Simulation summary

We ran ωB97M-V//r²SCAN+rVV10 on the reaction O-[C3H9Si]* + Hf(NMe2)4 → O-Hf(NMe2)3* + [C3H9Si]NMe2 (Hf(NMe2)4 = tetrakis(dimethylamido)hafnium) at a full inhibitor layer of (dimethylamino)trimethylsilane (bound by SiMe3(NMe2) + H* → SiC3H9* + C2H7N; 2.5 per nm²) on amorphous Si2N2O functionalized with NH2 at 1.7/nm², OH at 3.4/nm² and NH at 3.4/nm² (surface cell area 1.18 nm²) (remark: not checked against measurements; an unconfirmed saddle; its edge-sharing tetrahedra may be unusually reactive; one patch of a glass that a learned potential made; the slab has a lower form) and found that its transition-state energy relative to the separated reactants is 1.68 eV and its activation energy from the adsorbed state is 2.53 eV.
We ran transition-state theory on optB88-vdW//r²SCAN+rVV10 on tris(cyclopentadienyl)lanthanum adsorbed on a full inhibitor layer of aniline (bound by aniline → C6H6N* + ½ H2; 4.5 per nm²) on clean TiN(100) (surface cell area 1.78 nm²) (remark: not checked against measurements; its electronic state is in doubt; with estimated vibrations) and found that its Arrhenius Ea for molecular desorption at 250 °C is 0.88 eV, its log10 of the rate coefficient for molecular desorption in s⁻¹ at 150 °C is 7.1, its log10 of the rate coefficient for molecular desorption in s⁻¹ at 250 °C is 9.1 and its log10 of the rate coefficient for molecular desorption in s⁻¹ at 350 °C is 10.4.
We ran transition-state theory on rev-vdW-DF2//r²SCAN+rVV10 on the reaction C6H18NSi2* → CH2* + C5H16NSi2* at a full inhibitor layer of hexamethyldisilazane (bound by SiMe3(NHSiMe3) → Si2C6H18N* + ½ H2; 1.9 per nm²) on Ru(0001) (clean surface) (surface cell area 1.57 nm²) (remark: r2SCAN+rVV10 missed its lab check on layers' densities and losses; with estimated vibrations) and found that its forward activation energy from the Arrhenius equation at 250 °C is 0.12 eV, its 250 °C rate constant in the forward direction, as log10(k/s⁻¹) is 11.7 and its log₁₀ of the forward reaction rate per surface site (s⁻¹) at 250 °C, back reaction ignored is 11.7.
We ran transition-state theory on r²SCAN+rVV10 on the reaction MoOF4 → MoOF4* (between the inhibitors) at a full inhibitor layer of butanethiol (bound by BuSH → C4H9S* + ½ H2; 6.1 per nm²), less one molecule per cell, on W(110) (clean surface) (1.48 nm² slab cell, gas phase at 10 Pa) (remark: not checked against measurements; from a constrained structure, not a true saddle; the adsorbed precursor is ionized, so this holds only at about one per cell; the reference layer relaxed to a lower form; the top may be a constrained point on the way into the layer; with estimated vibrations) and found that its log10 A (s⁻¹), reaction from the adsorbed state, 400 °C is 12.2 and its decadic logarithm of the rate coefficient in s⁻¹ for reaction out of the adsorbed state at 400 °C is 10.3.
We ran r²SCAN+rVV10 on H2O adsorbed on a full inhibitor layer of butanoic acid (bound by nPrCOOH + NH2* → C4H7O2* + NH3; 4.3 per nm²) on a-Si3N4 with 4.3 NH2/nm² and 4.3 NH/nm² (surface cell area 1.16 nm²) (remark: one patch of a glass that a learned potential made; the slab has a lower form) and found that its change in the cell's dipole moment on adsorption (positive if its positive end points outward) is -0.02 e Å, its ZPE correction to E_ads is 0.10 eV and its harmonic-limit adsorption entropy at 250 °C, 1 bar is -142 J/(mol K).
We ran transition-state theory on ωB97M-V//r²SCAN+rVV10 on MoF6 adsorbed on hydroxyl-covered hexagonal La2O3(0001) (OH coverage 10.0 nm⁻²) (surface cell area 1.20 nm²) (remark: not checked against measurements; includes a surface proton's move; the slab has a lower form; the surface has many forms, and lower ones may exist) and found that its Arrhenius Ea for molecular desorption at 250 °C is 3.43 eV, its log10 of the rate coefficient for molecular desorption in s⁻¹ at 150 °C is -22.0, its log10 of the rate coefficient for molecular desorption in s⁻¹ at 250 °C is -14.2, its log10 of the rate coefficient for molecular desorption in s⁻¹ at 350 °C is -8.9 and its log10 of the rate coefficient for molecular desorption in s⁻¹ at 450 °C is -5.1.
When HfCl4 adsorbed on a full inhibitor layer of aniline (bound by aniline → C6H6N* + H*; 2.7 per nm²), less one molecule per cell, on bare amorphous Al2O3 (1.11 nm² cell, gas at 10 Pa) is calculated with transition-state theory on HSE06-D3(BJ)//r²SCAN+rVV10 (remark: not checked against measurements; one patch of a glass that a learned potential made; with estimated vibrations), the log10 θeq of the intact molecule at 250 °C, neglecting reactions is 0.0.
We ran transition-state theory on r²SCAN+rVV10 on tricarbonyl(trimethylenemethane)ruthenium adsorbed on a full inhibitor layer of butanethiol (bound by BuSH → C4H9S* + H*; 4.4 per nm²), less one molecule per cell, on clean (010) surface of orthorhombic NiSi (Pnma, b < a and b < c) (1.13 nm² slab cell, gas phase at 10 Pa) (remark: not checked against measurements; a better pose may have been missed; the reference layer relaxed to a lower form; the slab has a lower form; with estimated vibrations) and found that its log10 θeq of the intact molecule at 250 °C, neglecting reactions is -11.4.
When H2O adsorbed on a full inhibitor layer of butylphosphonic acid (bound by BuPO3H2 + H* → PC4H10O3* + H2; 5.1 per nm²) on Si(100)-(2×1), with one H on each dimer atom (1.18 nm² cell) is calculated with rev-vdW-DF2//r²SCAN+rVV10 (remark: r2SCAN+rVV10 missed its lab check on layers' densities and losses), the molecular adsorption energy (negative if bound) is -0.36 eV.
We ran r²SCAN+rVV10 on H2 adsorbed on hydroxylated monoclinic ZrO2(-111), with 4.5 bridging OH per nm², carrying the product of Mo(PhEt)2 → Mo(PhEt)* + PhEt (1.33 nm² cell) (remark: the precursor's own reaction is doubtful) and found that its shortest distance from the molecule's H to the surface's Zr is 2.56 angstrom and its net charge of the adsorbed molecule by Bader charge analysis is 0.01 e.
When the reaction Ru(PhEt)(Et-chd) → Ru(PhEt)* + Et-chd (with further changes of bonds; Ru(PhEt)(Et-chd) = (1-ethyl-1,4-cyclohexadiene)(ethylbenzene)ruthenium) on Si-H-terminated α-cristobalite SiO2(101) (4.9 groups/nm²) (1.63 nm² slab cell, gas phase at 10 Pa) is calculated with transition-state theory on optB88-vdW//r²SCAN+rVV10 (remark: r2SCAN+rVV10 missed its lab check on sticking probabilities; a lower path may exist; an upper limit; from a constrained structure, not a true saddle; with estimated vibrations), the kB T² d ln k/dT for the reaction from the adsorbed state at 250 °C is 1.54 eV, the decadic logarithm of the rate coefficient in s⁻¹ for reaction out of the adsorbed state at 250 °C is -1.5 and the log10 of the reactive uptake coefficient at 250 °C is -11.5.
When bis(cyclopentadienyl)dimethylhafnium adsorbed on a full inhibitor layer of acetylacetone (enol) (bound by Hacac → C5H7O2* + ½ H2; 2.7 per nm²) on Cu(111) (clean surface) (surface cell area 1.48 nm²) is calculated with transition-state theory on optB88-vdW//r²SCAN+rVV10 (remark: not checked against measurements; with estimated vibrations), the Arrhenius Ea for molecular desorption at 250 °C is 0.75 eV, the log10 of the rate coefficient for molecular desorption in s⁻¹ at 150 °C is 8.9, the log10 of the rate coefficient for molecular desorption in s⁻¹ at 250 °C is 10.6 and the log10 of the rate coefficient for molecular desorption in s⁻¹ at 350 °C is 11.7.